Calculated properties

Lu_Hf in monoclinic HfO₂ (charge +1, spin 1, about C1 symmetry, nucleus: Hf with 7 O at 2.04 to 2.23 Å, 2.14 Å from the atom with the most spin) was studied in DD-PBE0 on HSE06 geometries (remark: a lower, rearranged state exists; the isotropic part lacks core polarization), where its Hf-177 isotropic HFCC equals -9.42 MHz and its ¹⁷⁷Hf anisotropic hyperfine parameter b (A∥ = a + 2b) equals -0.38 MHz.
V_O near the interface of HfO₂/SiO₂ on Si₀.₅Ge₀.₅(001) pseudomorphically strained to Si (0.3 Å into the Si0.5Ge0.5 from interface 1, the upper (001) face of Si0.5Ge0.5 against SiO2, total charge 0, reaction: Si-Si + H2O → Si-OH + H-Si) was studied in r2SCAN + transition-state theory with a kT/h prefactor (remark: one path at one site in one model; not checked against measurements), where its lg(kf/s⁻¹), ZPE-corrected, at 125 °C equals -25.3, its lg(kf/s⁻¹), ZPE-corrected, at 400 °C equals -9.5, its log10 of the reverse-reaction rate per second with zero-point vibrational energy correction, 125 °C equals -6.7 and its log10 of the reverse-reaction rate per second with zero-point vibrational energy correction, 400 °C equals 1.6.
Within ωB97X-D3(BJ), the activated complex in the gas-phase protolytic reaction between BCl₃ and CH₃SH that yields BCl₂SCH₃ and HCl (singlet path) is found to have a modulus of the imaginary frequency ω‡ of 993 1/cm and a sum of Hirshfeld atomic charges Σq over the fragment from reactant 1 of -0.22 e.
Within ωB97M-V/SMD//B3LYP-D4, TS1 for H₃O⁺ acid hydrolysis of the In-P bond in In(OH)₂(H₂O)-PH₂, an InP cluster model, in water (4 further explicit waters, etchant at 1 mol/L, hydrolysis; at this point: H transfer) is found to have a Wiberg bond index of the In–P bond to the leaving group of 0.72, an IAO atomic charge at the In centre of 1.44 e and an IAO charge on the leaving P of -0.02 e.
the aqueous-phase Si–N bond cleavage of Si(OSiH₃)₃–NHSiH₃ (silicon oxynitride cluster) by HF₂⁻ in the presence of NH₄⁺ (3 further explicit waters, etchant at 1 mol/L, its parts already together, associative path) was studied in ωB97M-V/SMD//B3LYP-D4 (remark: this method missed its lab check), where its Gibbs free energy of the reactant complex relative to the separated reactants at 25 °C equals 32.0 kJ/mol, its activation free energy ΔG‡ from the isolated reactants to TS1 at 25 °C (H transfer with formation of the Si-F bond) equals 50.4 kJ/mol, its free-energy difference at 25 °C (first intermediate, an adduct, minus separated reactants) equals 32.8 kJ/mol, its Gibbs free energy change from the isolated reactants to the second transition state (hydrogen transfer) at 25 °C equals 51.8 kJ/mol, its ΔG(IM2) relative to isolated reactants (adduct, T = 25 °C) equals 6.5 kJ/mol and its G(TS3, Si-N breaking) − ΣG(isolated reactants) at 25 °C equals 22.4 kJ/mol.
Ag_Hf in ordered Hf₀.₅Zr₀.₅O₂ (Cmmm) was studied in r2SCAN with HSE06 band edges (remark: such peaks were too low in GaN), where its Eem (radiative e⁻ capture, initial charge -2) equals 1.63 eV.
a single Ta adatom on the Ir(110) surface was studied in RPBE (remark: the same calculation in r2SCAN+rVV10 missed its lab check on metal adatoms), where its adatom binding energy relative to the free atom (negative = bound) equals -8.325 eV.
Mo_Al in w-AlN (charge +2, spin 1/2, about Cs symmetry, nucleus: N with 1 Mo at 1.88 Å and 3 Al at 1.95 to 2.01 Å, 1.88 Å from the atom with the most spin) was studied in DD-PBE0 on HSE06 geometries, where its isotropic part of the nitrogen-14 hyperfine tensor equals -2.53 MHz, its dipolar hyperfine coupling T of ¹⁴N (A∥ = A_iso + 2T) equals 1.70 MHz, its ¹⁴N NQCC equals 0.52 MHz and its net spin within the atom's Voronoi cell equals 0.017 electrons.
the L12 Al₃Sc Σ5 (310)[001] symmetric tilt boundary with W replacing Al (1.89 solute atoms per nm²) was studied in DFT (r2SCAN), where its nearest-neighbor W-Al distance (shortest) equals 2.60 Å, its nearest-neighbor W-Sc distance (shortest) equals 3.06 Å and its additional expansion perpendicular to the boundary plane vs. the clean boundary equals 0.01 Å.
A V_O-La_Al pair in α-Al₂O₃ (net spin 0 μB at charge 0 and 1 μB at charge -1) was studied in HISS, where its ΔQ (0/-1) equals 2.35 amu^½ Å and its peak atomic displacement for the 0/-1 charge-state pair equals 0.16 Å.
the reaction CH3OH* → CH3O* + H* on Mo(110) precovered with 1.1 PhMe per nm² (1.75 nm² cell) was studied in harmonic transition-state theory on RPBE//rev-vdW-DF2, where its log₁₀ of the forward rate constant kf (s⁻¹) at 200 °C equals 10.0, its log₁₀ of the forward rate constant kf (s⁻¹) at 300 °C equals 10.4, its log₁₀ of the forward rate constant kf (s⁻¹) at 400 °C equals 10.8 and its common logarithm of the rate constant of the back reaction in s⁻¹ per site, at 300 °C and unit coverages equals -1.0.
Within ωB97M-V/C-PCM//B3LYP-D4, the aqueous cleavage of the Si-O bond of Si(OSiH3)F2-OSiH3 (a cluster model of SiO2) by H3PO4 (1 further explicit water, etchant at 1 mol/L, associative path) (remark: this method missed its lab check) is found to have a free energy of activation ΔG_act (25 °C, max. rise from reactants or any prior minimum) of 57.0 kJ/mol and a log10(k_Eyring/s⁻¹) per bond at 25 °C with 1 mol/L etchant of 2.8.
The ligand transfer F* + SiCl2(CH3)2 → Cl* + SiFCl(CH3)2, which hands Cl to a top Pb atom (originally bonded to 7 F) on (111) surface of β-PbF₂ (1.35 nm² cell) was studied in rev-vdW-DF2//r2SCAN+rVV10 (remark: not checked against measurements), where its energy of the lowest-energy bound state located relative to the separated reactants equals -0.92 eV.
the aqueous cleavage of the Si-O bond of Si(OH)F2-OSi(OH)3 (a cluster model of SiO2) by HO2⁻ (keeping its O-O bond) (3 further explicit waters, etchant at 1 mol/L, associative path) was studied in ωB97M-V/SMD//B3LYP-D4 (remark: this method missed its lab check), where its electronic energy of the adduct (third intermediate) referenced to the infinitely separated reactants equals -82.0 kJ/mol, its electronic energy of the fourth transition structure (breaking of the Si–O bond) measured from the reactants at infinite separation equals -81.6 kJ/mol and its ΔEel(separated reactants → product complex) equals -119.0 kJ/mol.
the gas-phase dissociative electron attachment e⁻ + BMe3(NHMe2) → BMe2(NHMe2) + CH3⁻ was studied in ωB97M-V//ωB97X-D3(BJ) (remark: not checked against measurements), where its 0 K thermochemical threshold energy equals 4.12 eV.
Within rev-vdW-DF2, SiH₂I₂ on Si-terminated Mo₃Si(110) with 7.4 Br atoms per nm² preadsorbed (1.35 nm² cell) (remark: this method missed its lab check on clean surfaces; an adsorbed state may be short-lived; it may split as it lands; it binds differently on the clean surface) is found to have a weakening of adsorption relative to the clean surface (positive if weaker) of 1.47 eV.